First-principles data

When Sr3Co2O4Cl2 [I4/mmm] is calculated with HSE06, the largest spin moment on one atom is 2.468 μB.

Measurements on LuVO4 (zircon-type, I41/amd) find a density of 6.266 g/cm³ (single crystal, 296 K, X-ray density, single-crystal X-ray diffraction). When scheelite-type LuVO4 [I41/a] is calculated with HSE06, the lattice constant a is 4.970 Å, the lattice constant c is 11.05 Å, the density is 7.053 g/cm³, the mean distance to the nearest neighbour is 1.810 Å and the shortest distance between two atoms is 1.710 Å.

When an As-for-Ge substitution in Ti4AlGeC2 [P-6m2] (on 1 of 4 sublattice sites) is calculated with LDA, the density of states within about 0.4 eV of the Fermi level is 0.417 states/eV per atom.

When a neutral Sr interstitial in Sr4PtPd5P6 [Immm] (32-atom cell) is calculated with optB88-vdW, the density of states within about 0.4 eV of the Fermi level is 0.337 states/eV per atom.